Compound, Space group, Case, Functional, Remark, ΔEf [eV atom⁻¹]
TaGaBa2O6, Fm-3m, -, PBEsol, -, -2.88
ordered In0.75Ga0.25Sb, R3m, -, r2SCAN, -, -0.22
Lu3Fe13C2, P6/mmm, -, PBE, -, -0.12
PdPbS2, Imma, -, r2SCAN, -, -0.51
Li3Sn2Bi2, C2/m, -, PET-MAD-S 1.6 (machine-learned potential), -, -0.20
Co2NiNb, P4/mmm, -, PET-OMat-S (machine-learned potential), -, -0.19
BiSn2PCl2, -, two-dimensional (2D) nanosheet, PBEsol+D3(BJ), doubtful: it includes the strain energy of another functional's geometry, -0.19
ordered Hf0.5Zr0.5N, P4/nmm, -, PBE, -, -1.70